Relaxed structures from a DFT study of Nb on In's site in free-standing monolayer InSe

They can include metastable forms and reference structures, such as a clean host or a free molecule. Learned potentials proposed many of the starting structures, and made any amorphous part.

A slab (In71NbSe72, charge -2, net moment 2 μB), relaxed in HSE06:
144
Lattice="24.2335 0 0 -12.1167 20.9868 0 0 0 21" pbc="T T F"
Se -8.022 16.296 7.205
Se 12.051 16.283 7.224
Se 10.065 12.798 7.341
Se 14.134 12.816 7.326
Se 8.086 2.335 7.377
Se 12.137 2.328 7.395
Se 16.189 2.319 7.418
Se 20.228 2.3 7.414
Se -1.997 5.789 7.416
Se 2.015 5.8 7.405
Se 6.046 5.818 7.387
Se 10.103 5.822 7.379
Se 14.156 5.815 7.387
Se 18.201 5.803 7.414
Se -4.032 9.302 7.398
Se -0.004 9.31 7.401
Se 4.025 9.309 7.396
Se 8.061 9.31 7.36
Se 12.119 9.314 7.355
Se 16.169 9.31 7.369
Se -6.053 12.809 7.358
Se -2.019 12.818 7.376
Se 2.01 12.821 7.389
Se 6.039 12.816 7.378
Se -4.028 16.327 7.353
Se 0.001 16.328 7.389
Se 4.038 16.325 7.396
Se 8.068 16.323 7.372
Se -10.121 19.8 7.412
Se -6.076 19.843 7.407
Se -2.01 19.829 7.387
Se 2.048 19.824 7.412
Se 6.112 19.821 7.426
Se 4.034 2.289 7.466
Se 0.041 2.157 7.58
Se 10.265 19.861 7.563
In 12.101 14.028 8.549
In 8.062 -0.002 8.637
In 6.05 3.476 8.648
In 10.099 3.487 8.635
In 14.162 3.485 8.649
In 8.068 6.984 8.623
In 12.127 6.993 8.621
In 16.179 6.988 8.639
In -6.055 10.497 8.628
In -2.021 10.49 8.641
In 2.011 10.486 8.644
In 6.051 10.484 8.627
In 10.089 10.486 8.601
In 14.141 10.507 8.595
In -8.087 14.048 8.563
In -4.051 14.002 8.61
In -0.012 13.992 8.636
In 4.033 13.99 8.639
In 8.076 13.999 8.615
In 14.142 17.377 8.588
In -6.102 17.472 8.582
In -2.036 17.491 8.632
In 10.144 17.473 8.625
In 0.009 20.98 8.648
In -1.952 3.426 8.673
In 2.001 3.457 8.704
In 18.234 3.463 8.671
In -4.003 6.967 8.662
In 0.011 6.967 8.663
In 4.02 6.966 8.653
In 2.021 17.485 8.65
In 6.08 17.481 8.653
In -8.163 20.901 8.728
In 8.186 20.95 8.691
In 4.09 20.969 8.67
In -11.905 20.828 9.231
In 12.097 14.032 11.349
In 8.02 0.013 11.431
In 6.068 3.521 11.439
In 10.101 3.494 11.433
In 14.159 3.489 11.446
In 8.078 7.005 11.42
In 12.13 7.003 11.419
In 16.175 7.003 11.437
In -2.039 10.513 11.439
In 2.003 10.498 11.443
In 6.051 10.492 11.425
In 10.092 10.496 11.397
In 14.141 10.527 11.391
In -6.084 10.551 11.426
In -4.089 14.034 11.408
In -0.031 14.004 11.436
In 4.026 13.996 11.438
In 8.074 13.998 11.416
In -8.173 14.18 11.364
In -6.191 17.535 11.386
In -2.077 17.503 11.43
In 2.002 17.488 11.448
In 10.12 17.465 11.433
In 13.769 17.944 11.356
In -0.006 20.981 11.447
In -1.976 3.433 11.467
In 2.008 3.472 11.497
In 18.225 3.472 11.471
In -4.013 6.991 11.462
In 0.003 6.985 11.465
In 4.02 6.982 11.455
In 6.07 17.484 11.453
In 4.093 20.968 11.47
In 8.216 20.97 11.491
In 3.778 0.017 11.587
Nb -11.458 20.623 12.159
Se -8.297 16.517 12.548
Se 0.02 2.194 12.641
Se 12.125 9.341 12.65
Se 10.094 12.81 12.636
Se -6.145 12.911 12.619
Se 14.12 12.858 12.608
Se -4.124 16.364 12.646
Se 10.293 19.805 12.632
Se -6.121 19.855 12.647
Se 8.093 2.346 12.695
Se 12.127 2.335 12.691
Se 16.172 2.327 12.709
Se 4.094 2.421 12.737
Se -2.008 5.814 12.716
Se 10.108 5.84 12.669
Se 14.146 5.835 12.682
Se 18.183 5.83 12.698
Se 2.014 5.851 12.739
Se 6.077 5.863 12.695
Se -0.021 9.345 12.695
Se 4.031 9.337 12.685
Se 8.081 9.333 12.671
Se 16.145 9.346 12.669
Se -4.066 9.356 12.681
Se 1.994 12.837 12.687
Se 6.047 12.821 12.675
Se -2.065 12.855 12.675
Se -0.041 16.337 12.683
Se 4.021 16.322 12.696
Se 8.059 16.3 12.698
Se 12.078 16.255 12.684
Se -2.046 19.835 12.68
Se 2.027 19.822 12.696
Se 6.116 19.809 12.713
Se 20.218 2.32 12.757
Se -9.774 20.187 13.795

A slab (In71NbSe72, charge +2), relaxed in rev-vdW-DF2:
144
Lattice="24.2958 0 0 -12.1479 21.0408 0 0 0 21" pbc="T T F"
Se 8.113 2.336 7.828
Se 12.149 2.335 7.825
Se 16.185 2.336 7.831
Se 4.091 2.362 7.758
Se 20.205 2.361 7.759
Se 10.126 5.846 7.825
Se 14.171 5.846 7.825
Se -2.025 5.882 7.794
Se 2.026 5.882 7.793
Se 6.08 5.858 7.829
Se 18.217 5.856 7.83
Se 12.148 9.349 7.825
Se -4.048 9.359 7.834
Se 0 9.361 7.839
Se 4.049 9.36 7.834
Se 8.097 9.353 7.824
Se 16.2 9.353 7.825
Se 10.116 12.848 7.83
Se 14.181 12.848 7.829
Se -6.067 12.855 7.834
Se -2.022 12.86 7.836
Se 2.023 12.86 7.836
Se 6.068 12.856 7.835
Se -8.066 16.346 7.794
Se 8.067 16.345 7.794
Se 12.148 16.318 7.759
Se -4.041 16.36 7.839
Se 0.001 16.362 7.836
Se 4.042 16.361 7.84
Se -6.04 19.854 7.792
Se -2.018 19.868 7.834
Se 2.02 19.868 7.835
Se 6.042 19.854 7.794
Se 0.001 2.235 7.969
Se -10.211 19.923 7.969
Se 10.213 19.923 7.97
In 4.096 0.016 9.001
In 20.201 0.016 9.001
In 2.063 3.539 9.001
In 22.234 3.538 9.001
In 10.115 17.486 9.001
In 14.182 17.486 9.003
In 8.119 0.002 9.117
In 12.149 0.006 9.126
In 16.178 0.002 9.12
In 6.107 3.525 9.104
In 10.139 3.515 9.12
In 14.158 3.516 9.121
In 18.191 3.525 9.106
In -4.061 7.03 9.118
In 0.001 7.03 9.112
In 4.062 7.03 9.117
In 8.114 7.023 9.119
In 12.148 7.013 9.12
In 16.183 7.022 9.12
In -2.027 10.529 9.131
In 2.028 10.53 9.13
In 6.08 10.518 9.125
In 10.124 10.503 9.12
In 14.173 10.503 9.12
In 18.217 10.517 9.126
In -8.09 14.009 9.118
In -4.042 14.02 9.131
In 0.001 14.027 9.132
In 4.043 14.02 9.131
In 8.091 14.009 9.119
In 12.149 13.991 9.105
In -6.059 17.526 9.112
In -2.014 17.532 9.131
In 2.016 17.532 9.131
In 6.06 17.526 9.113
In 0.002 0.001 9.485
In 4.293 0.155 11.799
In 20.003 0.157 11.799
In 2.28 3.64 11.799
In 22.014 3.641 11.799
In 10.137 17.243 11.799
In 14.16 17.244 11.801
In 8.135 0.002 11.932
In 12.148 0.007 11.935
In 16.162 0.001 11.934
In 10.146 3.518 11.928
In 14.15 3.518 11.929
In 6.152 3.551 11.92
In 18.146 3.55 11.923
In -4.069 7.045 11.933
In 0 7.017 11.921
In 4.069 7.045 11.932
In 8.12 7.028 11.928
In 12.148 7.013 11.93
In 16.176 7.027 11.929
In -2.024 10.528 11.938
In 2.024 10.528 11.938
In 6.08 10.517 11.935
In 10.122 10.495 11.929
In 14.174 10.495 11.929
In 18.216 10.517 11.935
In 12.148 13.938 11.922
In -8.081 13.993 11.932
In -4.042 14.024 11.938
In 0 14.027 11.941
In 4.043 14.024 11.939
In 8.082 13.995 11.934
In -6.071 17.532 11.921
In -2.018 17.529 11.938
In 2.019 17.529 11.939
In 6.072 17.532 11.922
Nb 0.001 0 12.365
Se 0 2.336 12.871
Se -10.124 19.872 12.872
Se 10.127 19.873 12.871
Se 8.119 2.338 13.223
Se 12.148 2.338 13.234
Se 16.177 2.338 13.224
Se 4.098 2.366 13.238
Se 20.199 2.365 13.242
Se -2.029 5.842 13.23
Se 2.03 5.842 13.23
Se 10.126 5.846 13.227
Se 14.17 5.847 13.228
Se 6.085 5.862 13.223
Se 18.212 5.862 13.224
Se 0 9.337 13.222
Se 12.148 9.348 13.228
Se -4.049 9.358 13.235
Se 4.05 9.358 13.234
Se 8.099 9.351 13.234
Se 16.198 9.351 13.234
Se 10.114 12.84 13.224
Se 14.183 12.84 13.224
Se -6.068 12.854 13.234
Se -2.023 12.859 13.236
Se 2.024 12.859 13.237
Se 6.069 12.854 13.234
Se 12.148 16.309 13.242
Se -8.103 16.362 13.229
Se -4.062 16.372 13.222
Se 0 16.364 13.237
Se 4.062 16.372 13.223
Se 8.105 16.363 13.231
Se -6.074 19.877 13.23
Se -2.019 19.869 13.234
Se 2.019 19.869 13.235
Se 6.076 19.878 13.23

A slab (In71NbSe72, charge +1, net moment 1 μB), relaxed in rev-vdW-DF2:
144
Lattice="24.2958 0 0 -12.1479 21.0408 0 0 0 21" pbc="T T F"
Se 8.1 2.338 7.825
Se 12.144 2.336 7.814
Se 16.186 2.336 7.811
Se 20.216 2.345 7.766
Se 4.068 2.357 7.787
Se 6.074 5.849 7.826
Se 10.12 5.845 7.818
Se 14.169 5.845 7.813
Se -2.024 5.871 7.776
Se 2.022 5.857 7.809
Se 18.217 5.85 7.811
Se -4.049 9.355 7.814
Se 0.002 9.354 7.821
Se 4.049 9.351 7.826
Se 8.094 9.352 7.818
Se 12.144 9.351 7.815
Se 16.196 9.352 7.81
Se -6.07 12.854 7.813
Se -2.021 12.858 7.816
Se 2.026 12.858 7.819
Se 6.075 12.861 7.825
Se 10.115 12.853 7.816
Se 14.172 12.855 7.815
Se -8.071 16.347 7.771
Se 12.132 16.338 7.772
Se -4.042 16.362 7.818
Se 0.003 16.364 7.817
Se 4.05 16.365 7.821
Se 8.092 16.368 7.809
Se -6.052 19.86 7.79
Se -2.021 19.871 7.819
Se 2.026 19.871 7.819
Se 6.067 19.863 7.796
Se -0.009 2.232 7.929
Se -10.211 19.918 7.938
Se 10.221 19.935 7.909
In 4.069 0 9.018
In 20.244 0.003 9.04
In 2.018 3.508 9.037
In 22.244 3.527 9.017
In 10.125 17.548 9.043
In 14.182 17.497 9.004
In 8.11 -0.001 9.107
In 12.152 0.003 9.109
In 16.197 0.001 9.102
In 6.087 3.517 9.11
In 10.13 3.511 9.11
In 14.165 3.51 9.104
In 18.205 3.512 9.091
In -4.053 7.018 9.096
In -0.009 7.019 9.101
In 4.052 7.019 9.115
In 8.104 7.019 9.112
In 12.147 7.014 9.107
In 16.189 7.017 9.103
In -2.027 10.524 9.107
In 2.025 10.525 9.113
In 6.076 10.522 9.114
In 10.121 10.514 9.108
In 14.171 10.512 9.104
In 18.218 10.517 9.104
In -8.094 14.018 9.096
In -4.045 14.021 9.105
In 0.002 14.027 9.109
In 4.047 14.027 9.112
In 8.099 14.028 9.11
In 12.142 14.012 9.096
In -6.068 17.526 9.092
In -2.017 17.533 9.108
In 2.024 17.533 9.11
In 6.068 17.536 9.107
In 24.293 -0.001 9.489
In 20.176 0.048 11.844
In 4.211 0.116 11.818
In 2.158 3.559 11.841
In 22.126 3.57 11.815
In 14.152 17.329 11.8
In 8.12 -0.002 11.918
In 12.154 0.004 11.916
In 16.195 0.002 11.913
In 6.117 3.536 11.922
In 10.137 3.513 11.917
In 14.163 3.512 11.912
In 18.186 3.52 11.9
In -0.01 7.007 11.909
In 4.053 7.024 11.925
In 8.11 7.024 11.919
In 12.149 7.014 11.915
In 16.187 7.018 11.91
In 20.237 7.022 11.908
In -2.026 10.521 11.914
In 2.022 10.523 11.919
In 6.077 10.523 11.922
In 10.121 10.51 11.915
In 14.172 10.508 11.911
In 18.217 10.514 11.912
In -8.09 14.009 11.908
In -4.047 14.023 11.912
In 0.001 14.027 11.916
In 4.047 14.029 11.919
In 8.098 14.028 11.92
In 12.138 13.985 11.907
In -6.081 17.532 11.901
In -2.021 17.53 11.915
In 2.025 17.532 11.917
In 6.076 17.54 11.914
In 10.136 17.458 11.851
Nb 0.043 0.01 12.361
Se -10.105 19.842 12.991
Se -0.032 2.345 13.079
Se 8.111 2.336 13.21
Se 12.15 2.338 13.212
Se 16.188 2.339 13.203
Se 20.221 2.343 13.199
Se 4.077 2.355 13.234
Se -2.033 5.831 13.205
Se 2.016 5.827 13.212
Se 10.125 5.846 13.21
Se 14.172 5.845 13.206
Se 18.217 5.847 13.197
Se 6.079 5.858 13.216
Se -4.051 9.349 13.204
Se -0.003 9.338 13.202
Se 4.046 9.354 13.214
Se 8.098 9.354 13.216
Se 12.147 9.351 13.207
Se 16.196 9.35 13.207
Se 10.117 12.85 13.209
Se -6.073 12.854 13.204
Se -2.025 12.857 13.207
Se 2.024 12.859 13.211
Se 6.076 12.865 13.21
Se 14.175 12.854 13.198
Se 12.139 16.34 13.21
Se -8.108 16.363 13.202
Se -4.062 16.37 13.195
Se 0 16.364 13.209
Se 4.057 16.371 13.207
Se 8.115 16.385 13.209
Se -6.08 19.873 13.208
Se -2.018 19.868 13.21
Se 2.031 19.872 13.207
Se 6.089 19.881 13.209
Se 10.148 19.903 13.162

A slab (In71NbSe72, net moment 2 μB), relaxed in rev-vdW-DF2:
144
Lattice="24.2958 0 0 -12.1479 21.0408 0 0 0 21" pbc="T T F"
Se 4.055 2.341 7.791
Se 8.097 2.337 7.799
Se 12.147 2.338 7.794
Se 16.198 2.337 7.799
Se 20.241 2.342 7.788
Se -2.02 5.847 7.789
Se 2.021 5.847 7.788
Se 6.073 5.844 7.799
Se 10.123 5.844 7.796
Se 14.174 5.844 7.796
Se 18.224 5.844 7.799
Se -4.049 9.348 7.799
Se 0 9.349 7.8
Se 4.049 9.348 7.799
Se 8.099 9.351 7.795
Se 12.148 9.353 7.796
Se 16.197 9.352 7.795
Se -6.077 12.86 7.799
Se -2.026 12.858 7.794
Se 2.025 12.857 7.794
Se 6.077 12.86 7.798
Se 10.123 12.86 7.8
Se 14.173 12.86 7.8
Se -8.094 16.368 7.789
Se -4.052 16.366 7.801
Se -0.001 16.366 7.794
Se 4.051 16.366 7.799
Se 8.095 16.368 7.786
Se 12.148 16.357 7.789
Se -6.074 19.867 7.788
Se -2.028 19.873 7.799
Se 2.027 19.874 7.798
Se 6.075 19.867 7.786
Se 0 2.231 7.891
Se -10.215 19.925 7.891
Se 10.218 19.926 7.894
In 8.091 -0.002 9.086
In 12.148 0.001 9.084
In -2.007 3.497 9.055
In 2.006 3.497 9.056
In 6.071 3.505 9.088
In 10.123 3.506 9.085
In 14.172 3.506 9.084
In 18.225 3.505 9.087
In -4.044 7.008 9.086
In 0.001 7.009 9.088
In 4.044 7.008 9.086
In 8.098 7.014 9.085
In 12.148 7.014 9.084
In 16.198 7.014 9.085
In -6.074 10.52 9.085
In -2.025 10.52 9.085
In 2.025 10.52 9.084
In 6.075 10.52 9.084
In 10.122 10.52 9.085
In 14.174 10.521 9.085
In -8.101 14.034 9.087
In -4.05 14.027 9.085
In 0 14.027 9.081
In 4.049 14.026 9.084
In 8.101 14.035 9.086
In 12.148 14.031 9.088
In -6.078 17.537 9.088
In -2.025 17.534 9.085
In 2.024 17.534 9.084
In 6.078 17.536 9.086
In -10.123 17.554 9.056
In 10.123 17.553 9.055
In -8.116 21.029 9.056
In 4.057 21.039 9.085
In 8.116 21.03 9.054
In 0.003 0.002 9.51
In 4.079 0.024 11.861
In 8.096 -0.001 11.895
In 12.149 0.001 11.891
In 16.202 -0.002 11.893
In 20.218 0.025 11.86
In 2.058 3.519 11.862
In 6.081 3.511 11.894
In 10.125 3.507 11.891
In 14.171 3.507 11.891
In 18.216 3.51 11.893
In 22.237 3.518 11.861
In -4.046 7.011 11.895
In 0.001 7.005 11.896
In 4.047 7.011 11.894
In 8.099 7.015 11.891
In 12.149 7.014 11.89
In 16.197 7.015 11.891
In -6.074 10.52 11.892
In -2.024 10.52 11.891
In 2.024 10.52 11.891
In 6.075 10.52 11.891
In 10.122 10.519 11.891
In 14.174 10.519 11.892
In -8.099 14.031 11.895
In -4.05 14.028 11.892
In 0 14.027 11.888
In 4.05 14.028 11.89
In 8.099 14.032 11.894
In 12.148 14.02 11.894
In -6.081 17.539 11.897
In -2.025 17.534 11.891
In 2.025 17.534 11.89
In 6.082 17.538 11.895
In 10.13 17.496 11.86
In 14.165 17.497 11.861
Nb 0.003 0.001 12.374
Se 4.056 2.342 13.188
Se 8.102 2.338 13.183
Se 12.148 2.338 13.182
Se 16.194 2.337 13.182
Se 20.239 2.342 13.189
Se 0 2.359 13.214
Se -2.025 5.838 13.191
Se 2.026 5.839 13.192
Se 6.076 5.848 13.183
Se 10.124 5.845 13.18
Se 14.173 5.845 13.18
Se 18.221 5.847 13.183
Se 0 9.347 13.18
Se -4.049 9.351 13.181
Se 4.049 9.351 13.18
Se 8.099 9.352 13.183
Se 12.148 9.351 13.181
Se 16.197 9.351 13.183
Se -6.074 12.858 13.182
Se -2.024 12.859 13.18
Se 2.024 12.859 13.179
Se 6.074 12.859 13.18
Se 10.121 12.856 13.183
Se 14.174 12.856 13.184
Se -8.104 16.368 13.192
Se -4.053 16.367 13.18
Se 0 16.365 13.179
Se 4.053 16.367 13.178
Se 8.104 16.368 13.192
Se 12.148 16.357 13.19
Se -10.104 19.861 13.214
Se -6.078 19.876 13.193
Se -2.024 19.872 13.181
Se 2.026 19.872 13.18
Se 6.079 19.875 13.191
Se 10.107 19.862 13.209

A slab (In71NbSe72, charge -1, net moment 3 μB), relaxed in rev-vdW-DF2:
144
Lattice="24.2958 0 0 -12.1479 21.0408 0 0 0 21" pbc="T T F"
Se 4.055 2.341 7.785
Se 8.096 2.335 7.802
Se 12.144 2.334 7.802
Se 16.191 2.335 7.802
Se 20.232 2.341 7.785
Se -2.026 5.849 7.786
Se 2.017 5.849 7.786
Se 6.07 5.844 7.802
Se 10.119 5.842 7.803
Se 14.169 5.842 7.803
Se 18.217 5.844 7.802
Se -4.053 9.348 7.807
Se 4.044 9.348 7.806
Se 8.093 9.349 7.802
Se 12.144 9.349 7.803
Se 16.194 9.349 7.803
Se -0.005 9.351 7.806
Se -6.079 12.857 7.807
Se -2.029 12.856 7.806
Se 2.02 12.856 7.806
Se 6.07 12.857 7.806
Se 10.117 12.855 7.802
Se 14.17 12.855 7.802
Se -8.095 16.362 7.786
Se -4.052 16.362 7.806
Se -0.005 16.362 7.806
Se 4.043 16.362 7.806
Se 8.087 16.362 7.786
Se 12.144 16.351 7.785
Se -6.074 19.863 7.786
Se -2.03 19.869 7.806
Se 2.021 19.869 7.806
Se 6.066 19.863 7.786
Se -0.004 2.229 7.876
Se -10.22 19.923 7.876
Se 10.212 19.923 7.876
In -2.009 3.493 9.045
In 2 3.494 9.045
In -10.127 17.554 9.045
In 10.118 17.554 9.045
In -8.122 21.026 9.045
In 8.114 21.027 9.044
In 6.068 3.503 9.087
In 10.119 3.503 9.091
In 14.168 3.503 9.091
In 18.219 3.503 9.087
In -0.004 7.008 9.087
In 4.04 7.005 9.089
In 8.094 7.012 9.091
In 12.144 7.011 9.092
In 16.193 7.012 9.092
In 20.247 7.005 9.089
In -2.029 10.518 9.095
In 2.02 10.518 9.095
In 6.07 10.518 9.093
In 10.118 10.518 9.091
In 14.169 10.518 9.092
In 18.217 10.518 9.094
In -4.054 14.025 9.095
In -0.004 14.025 9.096
In 4.045 14.025 9.094
In 8.097 14.032 9.088
In 12.144 14.027 9.087
In 16.19 14.032 9.089
In -6.081 17.533 9.087
In -2.029 17.531 9.095
In 2.02 17.531 9.094
In 6.073 17.533 9.086
In -4.061 21.037 9.089
In -0.004 21.039 9.093
In 4.053 21.037 9.088
In 12.144 21.039 9.493
In 4.069 0.02 11.854
In 12.144 -0.002 11.903
In 20.219 0.02 11.854
In 2.052 3.513 11.854
In 6.078 3.509 11.895
In 10.121 3.504 11.9
In 14.166 3.504 11.9
In 18.21 3.509 11.895
In 22.235 3.513 11.854
In -0.004 7.002 11.898
In 4.043 7.009 11.899
In 8.095 7.013 11.9
In 12.144 7.011 11.901
In 16.192 7.013 11.9
In 20.245 7.009 11.899
In -2.028 10.517 11.904
In 2.02 10.517 11.903
In 6.07 10.518 11.902
In 10.118 10.517 11.9
In 14.17 10.517 11.9
In 18.217 10.518 11.903
In -4.054 14.026 11.904
In -0.004 14.025 11.905
In 4.046 14.026 11.903
In 8.095 14.028 11.898
In 12.144 14.016 11.895
In 16.192 14.028 11.899
In -6.086 17.536 11.898
In -2.03 17.531 11.903
In 2.022 17.531 11.903
In 6.078 17.536 11.897
In 10.127 17.5 11.854
In 14.16 17.5 11.854
In -4.056 21.038 11.899
In 4.048 21.038 11.898
Nb 12.144 21.039 12.366
Se -0.005 2.35 13.215
Se 4.05 2.338 13.182
Se 8.096 2.335 13.189
Se 12.144 2.336 13.193
Se 16.191 2.335 13.189
Se 20.237 2.338 13.182
Se -2.029 5.831 13.19
Se 2.021 5.832 13.19
Se 6.07 5.844 13.189
Se 10.119 5.842 13.189
Se 14.169 5.842 13.19
Se 18.217 5.844 13.189
Se -4.053 9.346 13.191
Se -0.004 9.341 13.189
Se 4.045 9.346 13.191
Se 8.095 9.349 13.193
Se 12.144 9.349 13.19
Se 16.193 9.349 13.193
Se -6.081 12.857 13.191
Se -2.029 12.856 13.194
Se 2.021 12.855 13.194
Se 6.072 12.858 13.19
Se 10.118 12.855 13.189
Se 14.17 12.855 13.189
Se -8.112 16.368 13.189
Se -4.06 16.367 13.189
Se -0.004 16.363 13.194
Se 4.052 16.367 13.188
Se 8.104 16.368 13.189
Se 12.144 16.357 13.182
Se -10.115 19.862 13.215
Se -6.087 19.875 13.19
Se -2.031 19.871 13.191
Se 2.023 19.871 13.19
Se 6.079 19.875 13.189
Se 10.107 19.862 13.215

A slab (In71NbSe72, charge -2, net moment 2 μB), relaxed in rev-vdW-DF2:
144
Lattice="24.2958 0 0 -12.1479 21.0408 0 0 0 21" pbc="T T F"
Se -8.045 16.332 7.132
Se 12.097 16.321 7.164
Se 4.058 2.319 7.344
Se 8.114 2.343 7.301
Se 12.174 2.332 7.338
Se -1.998 5.808 7.348
Se 2.023 5.83 7.321
Se 6.068 5.84 7.321
Se 10.134 5.837 7.32
Se 14.196 5.826 7.336
Se -4.039 9.323 7.341
Se -0.001 9.339 7.339
Se 4.041 9.341 7.334
Se 8.088 9.337 7.303
Se 12.153 9.335 7.302
Se 16.214 9.328 7.314
Se -6.066 12.836 7.296
Se -2.019 12.849 7.313
Se 10.097 12.832 7.289
Se 14.175 12.841 7.265
Se 2.02 12.857 7.332
Se 6.062 12.854 7.324
Se -4.031 16.362 7.277
Se 0.008 16.369 7.327
Se 4.055 16.369 7.345
Se 8.093 16.368 7.311
Se -10.16 19.851 7.328
Se -6.058 19.875 7.279
Se -2.004 19.878 7.318
Se 16.235 2.321 7.371
Se 20.279 2.301 7.354
Se 18.252 5.813 7.364
Se 2.062 19.876 7.361
Se 6.136 19.869 7.379
Se 0.055 2.146 7.526
Se 10.333 19.924 7.549
In -8.105 14.083 8.53
In 12.143 14.061 8.526
In -6.114 17.516 8.527
In -1.95 3.435 8.63
In 2.03 3.478 8.64
In 6.069 3.484 8.604
In 10.126 3.494 8.607
In 14.2 3.491 8.634
In -4.008 6.982 8.64
In 0.016 6.988 8.63
In 4.034 6.989 8.618
In 8.093 7.003 8.599
In 12.161 7.007 8.604
In 16.223 7.002 8.622
In -6.067 10.52 8.607
In -2.024 10.518 8.616
In 2.02 10.516 8.62
In 6.073 10.513 8.604
In 10.12 10.511 8.584
In 14.182 10.529 8.576
In -4.058 14.036 8.579
In -0.009 14.029 8.612
In 4.048 14.027 8.621
In 8.105 14.038 8.595
In 14.19 17.432 8.566
In -2.04 17.534 8.597
In 2.029 17.529 8.631
In 6.102 17.523 8.639
In 10.182 17.507 8.59
In -8.15 20.961 8.616
In -4.066 21.035 8.585
In 0.012 21.032 8.627
In 18.285 3.468 8.657
In 4.107 21.02 8.659
In 8.218 21.002 8.672
In -11.873 20.898 9.228
In 12.137 14.067 11.335
In -8.196 14.21 11.34
In -6.223 17.59 11.337
In 7.996 0.012 11.387
In -1.988 3.444 11.433
In 2.038 3.505 11.442
In 6.063 3.512 11.405
In 10.118 3.497 11.413
In 14.192 3.493 11.439
In -4.018 7.007 11.45
In 0.006 7.006 11.44
In 4.031 7.001 11.429
In 8.095 7.017 11.404
In 12.159 7.015 11.409
In 16.217 7.017 11.428
In -2.045 10.544 11.422
In 2.009 10.527 11.426
In 6.07 10.518 11.411
In 10.118 10.52 11.388
In 14.179 10.547 11.38
In -6.099 10.576 11.413
In -0.034 14.043 11.419
In 4.037 14.032 11.427
In 8.097 14.032 11.406
In -4.105 14.075 11.385
In 2.001 17.533 11.436
In 6.087 17.527 11.446
In 10.146 17.463 11.404
In -2.094 17.551 11.402
In 13.827 18.01 11.355
In -0.023 21.033 11.434
In 3.674 0.002 11.5
In 18.271 3.479 11.467
In 4.101 21.017 11.469
In 8.234 21.032 11.485
Nb -11.502 20.686 12.174
Se 0.044 2.167 12.601
Se -6.165 12.948 12.635
Se 14.161 12.886 12.63
Se -4.158 16.419 12.646
Se -8.327 16.563 12.553
Se 10.382 19.845 12.609
Se -6.219 19.926 12.61
Se 8.097 2.344 12.697
Se 12.148 2.338 12.714
Se 16.213 2.33 12.739
Se 4.084 2.397 12.733
Se -2.001 5.821 12.731
Se 10.129 5.847 12.689
Se 14.182 5.845 12.708
Se 18.235 5.845 12.725
Se 6.084 5.862 12.7
Se -4.073 9.38 12.702
Se -0.021 9.37 12.71
Se 4.043 9.358 12.702
Se 8.1 9.352 12.694
Se 12.156 9.361 12.675
Se 16.188 9.367 12.695
Se 10.128 12.846 12.657
Se -2.078 12.894 12.692
Se 1.997 12.872 12.707
Se 6.066 12.853 12.698
Se 8.083 16.34 12.733
Se 12.129 16.3 12.707
Se -0.054 16.384 12.7
Se 4.028 16.366 12.72
Se -2.09 19.891 12.681
Se 2.02 19.872 12.721
Se 6.138 19.856 12.746
Se 20.28 2.332 12.787
Se 2.02 5.866 12.752
Se -9.901 20.185 13.868
